{"formula": "Si2H6 on clean Cu(100)", "case": "coverage 0.99 per nm², intact", "xc": "r2SCAN+rVV10", "remark": "at best metastable, as a reacted form is lower in r2SCAN+rVV10", "work function change upon adsorption [eV]": -0.34}
{"formula": "AlH(iPr-amd) adsorbed on Al-terminated Ni2Al3(10-11)", "case": "iPr-amd: N,N'-diisopropylacetamidinate", "xc": "rev-vdW-DF2", "work-function difference between the surface with and without the adsorbate, one adsorbate per 1.93 nm² [eV]": -0.35, "harmonic ν_max of the adsorbate [1/cm]": 3035}